First-principles data

At the TPSS level, Sc3Sb2Te [P-3m1] (constrained to the Y3Sb2Te lattice) shows a density of states N(E) averaged over approximately EF ± 0.2 eV of 0.460 states/eV per atom.
According to MACE-MPA-0 (machine-learned potential), Lu4CO3 [Cmmm] (-4.5% biaxial strain in the (001) plane) has a volume per atom of 13 Å3/atom.
At the SOGGA11 level, Sn5SSe3Te [I4mm] (uniaxial strain ∥ [001]: +1%) shows an elastic strain energy of 1.203 meV atom⁻¹ and a stress along the uniaxial loading direction (positive for tension) of 1.665 GPa.
At the TPSSh level, copper zinc tin sulphide [I-4] (biaxial ε∥ = +2.4%, (110) plane) shows a calculated lowest direct bandgap of 0.983 eV.
At the r2SCAN level, Hf6PtSn [P-3] (biaxial ε∥ = +4.5%, (0001) plane) shows a unit-cell parameter a of 8.066 Å, a unit cell dimension c of 9.156 Å, a ρ_calc of 13.37 g cm⁻³, a mean distance to the closest neighbouring atom of 2.829 Å, a shortest Hf–neighbor distance in the first coordination shell of 2.761 Å and a longest Hf–neighbour distance in the first coordination sphere of 3.619 Å.
According to PBEsol, Ni6CuAu [P2/m] has a volume per atom of 11 Å3/atom.
According to PBEsol, Co3PtGe4 [C2/m] has a volume per atom of 14 Å3/atom.
According to r2SCAN+rVV10, Ge3Ga2Te6 [R-3m] has a volume per atom of 27 Å3/atom.
At the SCAN+rVV10 level, Nb5W [P4/mmm] shows a volume per atom of 17 Å3/atom.
According to r2SCAN+SOC, Ta2Sn [I4/mmm] has a density of states N(E) averaged over approximately EF ± 0.2 eV of 0.390 states/eV per atom and a mean Fermi speed of 5.108 10⁵ m/s.
According to r2SCAN, LaNiO6Br [P312] (120° spiral spin structure) has a magnetization M of 0.0 Bohr magnetons per atom.
According to SevenNet-0 (machine-learned potential), ZrFe6P4 [P-6m2] has a bulk elastic modulus of 169 GPa.
According to HSE06, Na2H4GaO4Cl [P4/nmm] has a calculated band gap Eg of 6.1 eV.
At the TASK level, Cr3Al4 [I4/mmm] shows a calculated band gap Eg of 0.0 eV.
According to r2SCAN, SrCaAgMg [P-1] has a formation energy per atom of -0.2 eV/atom.
At the PBEsol level, TiRuPtCu [Pmmm] (under 6 GPa) shows a volume per atom of 13 Å3/atom.